Computed values

crystal; symmetry; method; remark; result
Sr2TlGa3P4; Cm, #8; DFT (PBEsol); doubtful: it relaxed to a cell whose proportions differ from the given one's by over 8%; "highest zone-center phonon frequency of the computed cell 322.6 cm⁻¹; alloy formation enthalpy from the R-3m parent compounds SrGa2P2 and SrTl2P2 12.74 meV/atom"
InAl2AsSb2; Cm, #8; PET-MAD-S 1.6 (machine-learned potential); -; highest zone-center phonon frequency of the computed cell 331.2 cm⁻¹